{"compound": "potassium iron(III) sulfate", "space_group": "P-3", "method": "hybrid DFT (HSE06)", "calculated band gap E_g [eV]": 3.7}
{"compound": "K₃Na₃MnBr₈", "space_group": "R-3m", "method": "r2SCAN+U+rVV10", "E_form [eV/atom]": -1.7}
{"compound": "Ti3Nb3Ge2", "space_group": "R32", "method": "DFT (r2SCAN)", "electric field gradient (EFG) V_zz at titanium nuclei [×10²¹ V/m²]": -0.77, "η_Q(Ti)": 0.54, "size of the Ti NMR quadrupolar coupling C_Q [MHz]": 4.61, "highest-frequency Ti NQR line [MHz]": 0.958, "electric field gradient (EFG) V_zz at niobium nuclei [×10²¹ V/m²]": 11.5, "η_Q(Nb)": 0.06}
{"compound": "RhCuIn₂", "space_group": "P4/mmm", "method": "DFT (r2SCAN)", "R at λ = 450 nm [%]": 44, "R at λ = 550 nm [%]": 42, "R at λ = 633 nm [%]": 43, "R at λ = 650 nm [%]": 43}
{"compound": "bismuth tungstate", "space_group": "Aea2", "method": "DFT (r2SCAN)", "bandgap (r2SCAN, SOC not included) [eV]": 2.52}
{"compound": "Zr₄NbRh₃", "space_group": "P4/mmm", "method": "DFT (r2SCAN)", "imaginary dielectric function ε_2 (interband only) at 3 eV": 14, "imaginary dielectric function ε_2 (interband only) at 5 eV": 12}
{"compound": "Y₇Zn", "space_group": "P4/mmm", "method": "DFT (r2SCAN)", "yttrium 4d occupation number per atom": 2.1, "Y 4d-band center vs. E_F (occupied states) [eV]": -1.02, "zinc 3d occupation number per atom": 9.9, "Zn 3d-band center vs. E_F (occupied states) [eV]": -7.16}
{"compound": "Zr₂Co₂Cu", "space_group": "Immm", "method": "DFT (r2SCAN)", "elastic stiffness C11 [GPa]": 194, "elastic stiffness C12 [GPa]": 118, "elastic stiffness C13 [GPa]": 118, "elastic stiffness C22 [GPa]": 217, "elastic stiffness C23 [GPa]": 99.6, "elastic stiffness C33 [GPa]": 222}
{"compound": "Ca₄ZnO₅", "space_group": "I4", "method": "DFT (r2SCAN)", "first-order pressure coefficient of the electronic gap [meV/GPa]": 44.7, "calculated slope of E_g versus the natural logarithm of volume [eV]": -5.17, "calculated change in the smallest direct energy gap per unit volumetric strain [eV]": -6.83, "hydrostatic bulk modulus [GPa]": 116}
{"compound": "CrVO4", "space_group": "Imma", "measured": "CrVO4 (CrVO4 type, Cmcm): Néel temperature = 50 K (approximate)", "method": "r2SCAN+U", "antiferromagnetic ordering temperature [K]": 28, "mean-field critical temperature [K]": 38, "Weiss temperature θ_W [K]": -1.6, "total magnon bandwidth W_mag [meV]": 11, "max. magnon speed [km s⁻¹]": 2.1, "lowest magnon velocity [km s⁻¹]": 1.3}
{"compound": "Ho2NiGe6", "space_group": "Amm2", "method": "DFT (r2SCAN)", "E_form [eV/atom]": -0.5}
{"compound": "Na₃Ca₂RhO₆", "space_group": "C2/m", "method": "DFT (r2SCAN)", "net magnetic moment μ [Bohr magnetons per atom]": 0.0}
{"compound": "HgMn₂SnCl₈", "space_group": "P2/m", "system": "119Sn Mössbauer effect", "method": "r2SCAN+rVV10", "δ(Sn) relative to CaSnO₃ or SnO₂ [mm/s]": 4.39, "QS(Sn) [mm/s]": -0.19, "electric field gradient (EFG) V_zz at tin nuclei [×10²¹ V/m²]": 2.05, "η_Q(Sn)": 0.80}
{"compound": "MnCo₃Sb₁₂", "space_group": "R-3", "method": "DFT (r2SCAN)", "plasma energy [eV]": 1.66, "square root of the mean-square Fermi velocity [×10⁵ m/s]": 3.87, "ρ_0λ product [×10⁻¹⁶ Ω m²]": 75.4, "minimum unscreened plasma frequency [eV]": 1.46, "largest principal value of ω_p [eV]": 1.75, "product of resistivity and electron mean free path along the most favourable axis [×10⁻¹⁶ Ω m²]": 68.8}
{"compound": "SrPt₂AlSn", "space_group": "P2₁/m", "method": "DFT (r2SCAN)", "Sr 4d PDOS at E_F (states/eV/Sr atom)": 0.54, "Pt 5d PDOS at E_F (states/eV/Pt atom)": 0.32, "Al 3p PDOS at E_F (states/eV/Al atom)": 0.74, "Sn 5s PDOS at E_F (states/eV/Sn atom)": 0.070, "Sn 5p PDOS at E_F (states/eV/Sn atom)": 0.51}
{"compound": "Zr2NiN", "space_group": "Cmcm", "method": "DFT (r2SCAN)", "size of the N NMR quadrupolar coupling C_Q [MHz]": 0.620, "highest-frequency N NQR line [MHz]": 0.554}
{"compound": "CaCuCl3", "space_group": "C2/c", "method": "r2SCAN+rVV10", "E_above_hull [meV per atom]": 43, "cohesion energy [eV/atom]": 3.95, "calculated density [g/cc]": 2.93}
{"compound": "LiNi₃Si", "space_group": "Cmcm", "method": "DFT (r2SCAN)", "nickel 3d occupation number per atom": 8.9, "Ni 3d-band center vs. E_F (occupied states) [eV]": -2.14, "silicon 3p occupation number per atom": 3.3, "Si 3p-band center vs. E_F (occupied states) [eV]": -4.59}
{"compound": "C₄H₄ClCuN₂S", "space_group": "P-1", "method": "hybrid DFT (HSE06)", "calculated minimum direct energy gap [eV]": 2.16, "calculated band gap with SOC [eV]": 2.15}
{"compound": "Cu5Ge2", "space_group": "Cmcm", "method": "DFT (r2SCAN)", "closest Cu–Ge contact distance [Å]": 2.41, "shortest Cu–Cu bond length [Å]": 2.54}
{"compound": "TaCoNi2", "space_group": "Pmmn", "method": "DFT (r2SCAN)", "Ta 5d PDOS at E_F (states/eV/Ta atom)": 0.28, "Co 3d PDOS at E_F (states/eV/Co atom)": 0.50, "Ni 3d PDOS at E_F (states/eV/Ni atom)": 0.28}
{"compound": "CaSn₃", "space_group": "P4mm", "method": "DFT (r2SCAN)", "tin 5s occupation number per atom": 1.7, "Sn 5s-band center vs. E_F (occupied states) [eV]": -6.96, "tin 5p occupation number per atom": 2.7, "Sn 5p-band center vs. E_F (occupied states) [eV]": -2.95}
{"compound": "Ca2AsP", "space_group": "P-6m2", "method": "r2SCAN+rVV10", "electron DOS effective mass [mₑ]": 0.45, "N_C (300 K) [cm^-3]": 7.6e+18, "energy separation between the two lowest conduction bands [eV]": 0.32, "hole effective mass m_h* [mₑ]": 0.41, "hole density-of-states effective mass [mₑ]": 0.61, "effective density of states in the valence band at room temperature [cm^-3]": 1.2e+19}
{"compound": "Sc2AgSn4", "space_group": "I4/mmm", "method": "DFT (r2SCAN)", "elastic stiffness C11 [GPa]": 130, "elastic stiffness C12 [GPa]": 34.8, "elastic stiffness C13 [GPa]": 46.2, "elastic stiffness C33 [GPa]": 109, "elastic stiffness C44 [GPa]": 25.4, "elastic stiffness C66 [GPa]": 21.6}
{"compound": "BaAg₂GaF₈", "space_group": "P-1", "method": "DFT (r2SCAN)", "modulus of rigidity [GPa]": 13.4, "tensile modulus [GPa]": 36.5, "Poisson's ratio (μ)": 0.36, "calculated density [g/cc]": 5.30, "hydrostatic bulk modulus [GPa]": 38.5, "universal anisotropy index A^U": 6.8}
{"compound": "CaYbBr₄", "space_group": "Cmmm", "method": "r2SCAN shifted to the HSE06 gap with spin–orbit coupling", "E_onset (direct absorption, α = 1/μm) [eV]": 2.85, "calculated absorption onset relative to the band gap [eV]": 0.04, "E_onset (direct absorption, α = 10/μm) [eV]": 3.43, "α_dir(589 nm) [per μm]": 0.00, "limiting efficiency of a 0.5-micrometre-thick solar cell based on the direct absorption spectrum [%]": 6.2}
{"compound": "Zn3In4", "space_group": "P6/mmm", "method": "DFT (r2SCAN)", "mean atoms-in-molecules (AIM) charge on Zn [e]": -0.08, "mean atoms-in-molecules (AIM) charge on In [e]": 0.06}
{"compound": "lithium hexahydridoplatinate(IV)", "space_group": "Fm-3m", "method": "DFT (r2SCAN)", "Pugh ratio (K/G)": 1.30, "speed of longitudinal sound waves [km s⁻¹]": 3.75, "speed of sound (transverse waves) [km s⁻¹]": 2.31, "average sound velocity [km s⁻¹]": 2.55, "Debye temp. [K]": 374, "minimum phonon thermal conductivity [W/mK]": 1.1}
{"compound": "CaGe₃S₄", "space_group": "Cmcm", "method": "DFT (r2SCAN)", "mean Bader basin volume V_Bader of Ca [Å3]": 13.4, "mean Bader basin volume V_Bader of Ge [Å3]": 18.6, "mean Bader basin volume V_Bader of S [Å3]": 27.0}
{"compound": "Sr3NbV2O9", "space_group": "P2", "method": "r2SCAN+U shifted to the HSE06 gap", "refractive index n_b at 589 nm": 1.11, "principal refractive index at 589 nm (45° from a)": 1.22, "RI at 589 nm (45° from the c axis)": 1.90}
{"compound": "CuMg₂Se₃", "space_group": "P6₃/mcm", "method": "DFT (r2SCAN)", "σ_abs/V for a small spherical nanoparticle in water at λ = 400–700 nm [μm²/μm³]": 6.6, "σ_abs/V for a small spherical nanoparticle in water at λ = 700–1350 nm [μm²/μm³]": 24}
{"compound": "CsCr₃S₅", "space_group": "C2/m", "method": "DFT (r2SCAN)", "cell volume per atom [Å^3/atom]": 20}